Compound; Case; Method; Remark; Result
amorphous indium gallium zinc oxide with an atomic ratio of In:Ga:Zn = 1:2:1; "O atom (bonded to 3 Ga; 3.17 Å from the defect) at an O vacancy (charge +2; the missing O was bonded to 2 Ga and 1 Zn; nearest metals Zn at 2.1 Å, Ga at 2.3 Å, Ga at 2.9 Å, Ga at 3.0 Å and Zn at 3.7 Å)"; LAK on r2SCAN geometries; "such values missed their lab check; a learned potential made the glass"; quadrupole coupling C_Q of ¹⁷O 3.14 MHz
amorphous indium zinc oxide with an atomic In:Zn ratio of 5:1; "O atom (of a hydroxyl; neighbours In at 2.12 Å (which has 5 O), In at 2.21 Å (6 O); H at 0.993 Å; 0.99 Å from the defect) at interstitial H (charge +1; as a hydroxyl; nearest metals In at 2.6 Å, In at 2.7 Å, In at 2.8 Å, In at 2.9 Å and In at 3.1 Å)"; r²SCAN; "such values missed their lab check; a learned potential made the glass; the sign means little, as η is near 1"; "quadrupole coupling C_Q of ¹⁷O 5.19 MHz; field-gradient asymmetry η 0.91"
amorphous indium zinc oxide with an atomic In:Zn ratio of 1:1; "O atom (bonded to 3 In; 3.16 Å from the defect) at an O vacancy with one H 3.4 Å away (charge -1; as H on metal; the missing O was bonded to 3 In and 1 Zn; the metals nearest to the vacant site are Zn at 1.6 Å, In at 1.9 Å, In at 1.9 Å, In at 2.8 Å and In at 3.4 Å)"; LAK on r2SCAN geometries; "such values missed their lab check; a learned potential made the glass; it may ionize in a larger cell; metals trap two of the electrons, and in HSE06 such forms are almost never as stable as charge +1"; quadrupole coupling C_Q of ¹⁷O 4.89 MHz
amorphous In-Ga-Zn oxide (In:Ga:Zn = 2:1:3); "O atom (bonded to 1 In, 1 Ga and 2 Zn; 2.76 Å from the defect) at an O vacancy holding one H (charge +1; as H on metal; the missing O was bonded to 2 In, 1 Ga and 1 Zn; nearest metals Ga at 1.7 Å, In at 2.2 Å, In at 2.5 Å, Zn at 2.5 Å and Ga at 3.2 Å)"; HSE06 on r2SCAN geometries; "such values missed their lab check; a learned potential made the glass"; quadrupole coupling C_Q of ¹⁷O 2.67 MHz
amorphous indium gallium oxide with an atomic In:Ga ratio of 1:1; "O atom (bonded to 3 In and 1 Ga; 2.69 Å from the defect) at an O vacancy holding two H (charge +2; as one H on metal and a hydroxyl; the missing O was bonded to 2 In and 1 Ga; nearest metals Ga at 1.8 Å, In at 2.3 Å, In at 2.9 Å, In at 3.7 Å and Ga at 3.7 Å)"; r²SCAN; "such values missed their lab check; a learned potential made the glass"; "quadrupole coupling C_Q of ¹⁷O 2.67 MHz; field-gradient asymmetry η 0.29"
amorphous indium zinc oxide with an atomic In:Zn ratio of 2:1; "O atom (bonded to 4 In; 3.45 Å from the defect) at interstitial H (charge -1; as a hydroxyl; nearest metals In at 2.2 Å, In at 2.5 Å, Zn at 2.5 Å, In at 2.9 Å and Zn at 3.2 Å)"; r²SCAN; "such values missed their lab check; a learned potential made the glass; it may ionize in a larger cell; metals trap two of the electrons, and in HSE06 such forms are almost never as stable as charge +1"; "quadrupole coupling C_Q of ¹⁷O 2.41 MHz; field-gradient asymmetry η 0.77"
a-Ga₂O₃; "O atom (bonded to 3 Ga; 2.57 Å from the defect) at interstitial H (charge +1; as a hydroxyl; nearest metals Ga at 2.5 Å, Ga at 2.5 Å, Ga at 2.6 Å, Ga at 2.8 Å and Ga at 2.8 Å)"; r²SCAN; "such values missed their lab check; a learned potential made the glass"; "quadrupole coupling C_Q of ¹⁷O 5.99 MHz; field-gradient asymmetry η 0.28"
amorphous indium gallium zinc oxide with an atomic ratio of In:Ga:Zn = 5:1:6; "O atom (bonded to 1 In and 3 Zn; 3.33 Å from the defect) at an O vacancy with one H 2.7 Å away (charge -1; as H on metal; the missing O was bonded to 1 In and 3 Zn; the metals nearest to the vacant site are Zn at 1.6 Å, Zn at 1.8 Å, In at 2.0 Å, Zn at 2.2 Å and Zn at 3.1 Å)"; HSE06 on r2SCAN geometries; "such values missed their lab check; a learned potential made the glass; it may ionize in a larger cell; metals trap two of the electrons, and in HSE06 such forms are almost never as stable as charge +1"; quadrupole coupling C_Q of ¹⁷O -2.97 MHz
a-In₂O₃; "O atom (of a hydroxyl; neighbours In at 2.21 Å (which has 6 O), In at 2.24 Å (6 O), In at 2.25 Å (6 O); H at 0.969 Å; 0.97 Å from the defect) at two interstitial H from a split H2 (charge 0; as one H on metal and a hydroxyl; the metals nearest to either H are In at 1.7 Å, In at 2.7 Å, In at 2.8 Å, In at 2.9 Å and In at 3.2 Å)"; r²SCAN; "such values missed their lab check; a learned potential made the glass; includes a lasting rearrangement of the glass"; "quadrupole coupling C_Q of ¹⁷O -5.94 MHz; field-gradient asymmetry η 0.11"
amorphous indium gallium oxide with an atomic In:Ga ratio of 2:1; "O atom (bonded to 3 In and 1 Ga; to 2 In and 1 Ga without the defect; 2.41 Å from the defect) at an O vacancy (charge +2; the missing O was bonded to 2 In and 2 Ga; nearest metals In at 1.8 Å, Ga at 2.1 Å, In at 2.2 Å, Ga at 2.6 Å and Ga at 3.4 Å)"; LAK on r2SCAN geometries; "such values missed their lab check; a learned potential made the glass; includes a lasting rearrangement of the glass"; quadrupole coupling C_Q of ¹⁷O 3.90 MHz
amorphous indium gallium zinc oxide with an atomic ratio of In:Ga:Zn = 3:1:1; "O atom (bonded to 3 In; 2.98 Å from the defect) at interstitial H (charge -1; as a hydroxyl; nearest metals Zn at 2.6 Å, In at 2.9 Å, In at 2.9 Å, Ga at 3.0 Å and In at 3.1 Å)"; r²SCAN; "such values missed their lab check; a learned potential made the glass; it may ionize in a larger cell; metals trap two of the electrons, and in HSE06 such forms are almost never as stable as charge +1"; "quadrupole coupling C_Q of ¹⁷O 5.93 MHz; field-gradient asymmetry η 0.65"
amorphous indium gallium zinc oxide with an atomic ratio of In:Ga:Zn = 1:3:6; "O atom (bonded to 2 Ga and 1 Zn; 1.89 Å from the defect) at interstitial H (charge -1; as a hydroxyl; nearest metals Zn at 2.4 Å, Ga at 2.4 Å, Ga at 2.6 Å, Ga at 2.8 Å and Zn at 3.1 Å)"; LAK on r2SCAN geometries; "such values missed their lab check; a learned potential made the glass; metals trap two of the electrons, and in HSE06 such forms are almost never as stable as charge +1; the sign means little, as η is near 1"; quadrupole coupling C_Q of ¹⁷O -3.75 MHz